DFT results

AlCl3 adsorbed on Al/Ni-terminated NiAl(110) precovered with 3.0 (EtCp) per nm², in-plane cell area 1.64 nm² by r2SCAN+rVV10//rev-vdW-DF2 (remark: the same calculation in rev-vdW-DF2 missed its lab check on clean surfaces; the clean surface's cell may differ in width; it binds differently on the clean surface) => E_ads − E_ads(clean surface), positive if weaker 0.11 eV
CH3 adsorbed on Ir(211) precovered with 1.6 (EtCp) per nm², 1.82 nm² cell by RPBE//rev-vdW-DF2 (remark: the same calculation in rev-vdW-DF2 missed its lab check on clean surfaces; the clean surface's cell may differ in width) => E_ads − E_ads(clean surface), positive if weaker 0.18 eV
Ru(CH2CHCHCH2)(PhEt) adsorbed on Ru(0001) precovered with 1.3 PhEt per nm², 1.59 nm² cell, PhEt: ethylbenzene by RPBE//rev-vdW-DF2 (remark: the same calculation in rev-vdW-DF2 missed its lab check on clean surfaces; an adsorbate's ring lies on the surface, and has nearly left its metal; a bond is so stretched that an adsorbate may be little more than its pieces) => E_ads − E_ads(clean surface), positive if weaker 1.45 eV
MoO2Br2 adsorbed on I-precovered (5.9 nm⁻²) Si-terminated Mo3Si(110), in-plane cell area 1.35 nm² by optB88-vdW//rev-vdW-DF2 (remark: the same calculation in rev-vdW-DF2 missed its lab check on clean surfaces; the layer rearranges into a higher form than its reference, and a lower one may exist; it may split as it lands) => E_ads − E_ads(clean surface), positive if weaker 2.70 eV